Simulation summary

When the neutral Y vacancy (V<sub>Y</sub>) in a sheet of YHBrI (simulation box of 36 atoms) is calculated with HISS, the calculated max. energy gap near E<sub>F</sub> is 2.127 eV, the calculated highest occupied to lowest unoccupied eigenvalue gap is 1.733 eV and the total magnetization of the cell is 3 μ_B.